When CeNiUO6 (space group P-31c) is calculated with r2SCAN+U, the effective mass of holes in the a–b plane is 5.7 m₀ and the c-axis hole mass mh,c is 14 m₀.
When In(HF2)F2 (space group C2/c) is calculated with r2SCAN+rVV10, the effective mass of electrons is 0.56 m₀.